According to DFT (r2SCAN), CoH$_{3}$Zr (Cmcm, No. 63) has a G of 84 GPa and a Young's modulus of 212 GPa. According to DFT (r2SCAN), F$_{6}$OSr$_{4}$ (P4$_{2}$/nmc, No. 137) has a bulk modulus B$_{0}$ of 70 GPa. At the r²SCAN+rVV10 level, Li2BeSiS4 (I-4) shows a ρ$_{calc}$ of 2.11 g/cm3, a formation energy with respect to competing phases of -14 meV atom⁻¹ and an E$_{coh}$ per atom of 4.25 eV atom⁻¹. According to PBEsol, with the gap widened to HSE06's, chalcopyrite CuAlS2 (I-42d) has an optical dielectric constant ε$_{∞}$ with the gap opened to match HSE06 of 5.7 and a static dielectric constant with the band gap corrected to the HSE06 value of 7.5. According to DFT (r2SCAN), Mo$_{2}$NZr (P4/nmm, No. 129) has a G of 127 GPa and a Young's modulus of 326 GPa. At the r²SCANh level, As$_{4}$BeGe$_{2}$Zn (I$\bar{4}$, No. 82) shows a magnetization M of 0.0 μB/atom. At the r²SCAN+rVV10 level, BiSe$_{3}$Y (R3m, No. 160) shows a G of 21 GPa and a Young's modulus of 51 GPa. According to rev-vdW-DF2, Sb2Te2S (R-3m) has a ρ$_{calc}$ of 5.91 g/cm3 and a formation energy with respect to competing phases of -8 meV atom⁻¹. At the an optimally tuned hybrid with spin-orbit coupling level, Tl2MgSnTe4 (I-42m) shows a calculated energy gap of 0.9 eV. At the DFT (r2SCAN) level, Ca$_{2}$P$_{3}$Pd$_{6}$ (P$\bar{6}$2m, No. 189) shows a G of 44 GPa and a Young's modulus of 117 GPa. According to r²SCAN+rVV10, the (10-13) surface of Sc4SbS3 (P63/mmc) has an E$_{surf}$ of 1.1 J/m2. At the DFT (PBEsol) level, RbTe$_{4}$Y$_{3}$ (P6$_{3}$/mmc, No. 194) shows a V/N of 32 Å^3/atom.